{"compound": "oxygen vacancy in 5:1:6 amorphous In-Ga-Zn oxide (In:Ga:Zn cation ratio)", "system": "162-atom supercell, sample 1, E_F at the CBM, referenced to ½O₂", "method": "HSE06 (relaxed in HSE06)", "remark": "a learned potential made the glass; not checked against measurements", "lowest defect formation energy over all sites, charge state +2 [eV]": 1.36, "lowest defect formation energy over all sites, charge state 0 [eV]": 2.49}
{"compound": "nickel monoaluminide", "space_group": "Pm3̄m", "system": "step running parallel to [011] on Al-terminated (100) terraces, stoichiometric step of single-layer height, not reconstructed, (2 1̄ 1) vicinal model, terrace width = 4.0 Å, energetically preferred edge termination (PBEsol, midpoint chemical potentials), lowest edge coordination number 6 at Al", "method": "DFT (PBEsol)", "remark": "the same calculation in r2SCAN+rVV10 missed its lab check", "step formation energy E_step per unit cell along the step [meV]": 490, "step line energy [meV/Å]": 121.1}
{"compound": "B4 AlN with 4.17% cation deficiency and 4.17% nitrogen deficiency in the form of charge-compensating vacancies", "system": "variable-cell relaxation to zero stress, Al₄₆N₄₆ supercell", "method": "DFT (PBEsol)", "remark": "the same calculation in r2SCAN+rVV10 missed its lab check", "high-frequency dielectric constant perpendicular to the c axis": 4.55, "high-frequency dielectric constant parallel to the c axis": 4.72}
{"compound": "reaction Ru(chd)(CO)* → Ru(CO)* + chd* on Ru(0001)", "system": "chd: 1,3-cyclohexadiene", "method": "RPBE//rev-vdW-DF2", "remark": "close to its periodic image, so may depend on the cell's size; DFT didn't follow the whole path", "E_TS − E_IS, with the adsorbed reactant as initial state [eV]": 0.84}
{"compound": "amorphous InGaZnO₄ with a low mass density of 5.53 g cm⁻³", "system": "O atom (bonded to 2 In and 1 Zn; 3.63 Å from the defect) at an O vacancy (charge +2; the missing O was bonded to 2 Ga and 3 Zn; nearest metals Zn at 2.1 Å, Ga at 2.2 Å, Zn at 2.4 Å, Zn at 2.4 Å and Ga at 2.8 Å)", "method": "r2SCAN meta-GGA", "remark": "such values missed their lab check; a learned potential made the glass; includes a lasting rearrangement of the glass", "¹⁷O quadrupole coupling C_Q (eQV_zz/h) [MHz]": 4.89, "EFG asymmetry parameter η": 0.42}
{"compound": "EI fragmentation RhCl₂(NH₂) + e⁻ → [NH₂]⁺ + RhCl₂ + 2e⁻ (gas phase)", "method": "r2SCAN-D4//ωB97X-D3(BJ)", "remark": "not checked against measurements; a ground state's spin is unsure", "0 K thermochemical threshold energy [eV]": 13.39}
{"compound": "gaseous Hf(OH)4⁺", "system": "doublet, cation of: tetrahydroxohafnium", "method": "ωB97X-D3(BJ)", "shortest distance from the central hafnium atom to a ligand oxygen atom [Å]": 1.885, "longest Hf–O distance from the central atom to a ligand [Å]": 2.037, "smallest O–Hf–O bond angle [deg]": 67, "θ_max(O–Hf–O) [deg]": 119}
{"compound": "perovskite praseodymium scandate", "method": "HSE06 on r2SCAN+rVV10 geometries", "remark": "4f levels left out", "calculated bandgap energy [eV]": 6.09, "experimental value": "band gap = 4.74 eV"}